DFT results

a learned potential, Reuss's bound at 300 K, on a structure that the potential relaxed and DFT didn't run on monoclinic LaMg3Ga2 (C2/m) finished: KR (300 K, MLIP) = 51.4 GPa
the Bethe-Salpeter equation for an X-ray absorption spectrum (on r2SCAN's bands) run on CsPrS2 (P63/mmc) finished: X-ray absorption cross section at the first maximum of the sulfur K edge from the Bethe–Salpeter equation = 0.17 Mb